Simulation summary

crystal	symmetry	system	functional	remark	result
Ir	Fm-3m	free-standing 5.01 nm thick (100) film, 26 atomic layers	r2SCAN	-	geometry-optimised interlayer separation (layers 1 and 2 from the top) 1.818 Å; geometry-optimised interlayer separation (layers 2 and 3 from the top) 1.946 Å; geometry-optimised interlayer separation (layers 3 and 4 from the top) 1.929 Å
Al3Zr	I4/mmm	unsupported (001) film with a thickness of 1.08 nm, made, D0_23 structure, 7-layer slab, both surfaces Al-terminated, cut plane 2.14 Å above the next mixed Al/Zr layer	r2SCAN	-	geometry-optimised interlayer separation (layers 1 and 2 from the top) 2.073 Å; geometry-optimised interlayer separation (layers 2 and 3 from the top) 0.074 Å; geometry-optimised interlayer separation (layers 3 and 4 from the top) 2.044 Å
Ni2Si	Pnma	free-standing 0.74 nm thick (100) film, 18 atomic layers, both faces Ni-terminated and cut 0.63 Å above the next Ni layer	r2SCAN	-	geometry-optimised interlayer separation (layers 1 and 2 from the top) 0.620 Å; geometry-optimised interlayer separation (layers 2 and 3 from the top) 0.049 Å; relaxed interlayer distance between layers 3 and 4 from the top (negative because their order is reversed) -0.042 Å
Al3Hf	I4/mmm	unsupported (001) film with a thickness of 1.99 nm, made, tI8 D0₂₂ lattice, 9 layers thick, both surfaces Al-terminated	r2SCAN	-	geometry-optimised interlayer separation (layers 1 and 2 from the top) 2.130 Å; geometry-optimised interlayer separation (layers 2 and 3 from the top) 2.163 Å; geometry-optimised interlayer separation (layers 3 and 4 from the top) 2.227 Å
Al2Sc	Fd-3m	unsupported (100) film with a thickness of 0.69 nm, made, 7 atomic layers, symmetric Al termination	r2SCAN	the relaxation wasn't fully converged; magnetic here, unlike the bulk, perhaps spuriously	geometry-optimised interlayer separation (layers 1 and 2 from the top) 0.939 Å; geometry-optimised interlayer separation (layers 2 and 3 from the top) 0.952 Å; geometry-optimised interlayer separation (layers 3 and 4 from the top) 0.948 Å